Simulation summary

Al2CS (I-42d, #122) was studied in HSE06 (remark: doubtful: it includes the strain energy of another functional's geometry), where its heat of formation equals -0.68 eV/atom.
BeAg2PbTe4 (I-42m, #121) was studied in r2SCAN+rVV10, where its electronic density of states near the Fermi level (within about 0.2 eV) equals 0.456 states/eV per atom.
InGaTe (P3m1, #156) (+2% [0001] uniaxial strain, lateral dimensions fixed) was studied in r²SCAN (remark: without LO-TO splitting), where its highest optical phonon frequency at Γ equals 132 cm-1.
InGa5As6 (P31m, #157) (uniaxially strained by +3% along [11-20]) was studied in HSE06, where its cell volume per atom equals 24.2 Å^3/atom.
HfTaCu (P4/mmm) was studied in PBEsol (remark: without LO-TO splitting), where its highest optical phonon frequency at Γ equals 177 cm-1.
Within LDA, Hf4Se4Te3S (P3m1, #156) (remark: doubtful: it includes the strain energy of another functional's geometry) is found to have a formation energy referenced to the P3m1 phases of HfSeTe and HfSeS of 5.687 meV atom⁻¹.
SrOs2O6 (P-31m, #162) was studied in SOGGA11, where its polycrystalline shear modulus in the Voigt-Reuss-Hill approximation equals 31.88 GPa, its E_VRH equals 84.64 GPa, its C11 equals 179.0 GPa, its C12 equals 94.52 GPa, its C13 equals 41.76 GPa and its C33 equals 90.61 GPa.
SrIrGe3 (I4mm, #107) (using the SrNiGe3 cell parameters) was studied in r²SCAN, where its electronic density of states near the Fermi level (within about 0.2 eV) equals 0.315 states/eV per atom, its orientationally averaged unscreened plasma frequency equals 4.280 eV, its Drude ħω_p (ab-plane component) equals 3.901 eV, its ħω_p,c equals 4.952 eV, its mean ρ0 × λ over crystal directions equals 18.90 10⁻¹⁶ Ω m² and its ρ0λ within the basal plane equals 23.24 10⁻¹⁶ Ω m².
AgCd2AlTe4 (I-42m, #121) (+1.5% (001) biaxial strain) was studied in PET-OMAD-S (machine-learned potential), where its strain-induced change in total energy equals 1.913 meV atom⁻¹ and its average of the two in-plane principal stresses (tension taken as positive) equals 0.613 GPa.
Within PBEsol, TiMoCu6 (P4/mmm, #123) is found to have a lowest optical-branch frequency at the BZ center (negative for an imaginary mode) of -78.63 cm-1.
Ta2Ti2GeSi (P4mm, #99) was studied in PBEsol (remark: without LO-TO splitting), where its highest optical phonon frequency at Γ equals 419 cm-1.
Within SCAN0, SnSi3 (P-3m1, #164) (pressure: 1.5 GPa) (remark: doubtful) is found to have a computed electronic band gap of 1.21 eV.